Simulation summary

Crystal & Space group & System & Theory & V/N [A^3/atom] \\
\hline
trigonal Ti₂NbSSe₅ & P3m1, No. 156 & +1% biaxial strain in the (0001) plane & r²SCAN+rVV10 & 21.9 \\
CoPtAg2Al4 & P4mm & - & PBEsol & 14.4 \\
rhombohedral AgCa₂LiCl₆ & R3, No. 146 & at 2 GPa & LDA & 21.4 \\
rhombohedral Bi₂CuKRb₂Cs₂ & R3̄m, No. 166 & - & MACE-MPA-0 (machine-learned potential) & 44.5 \\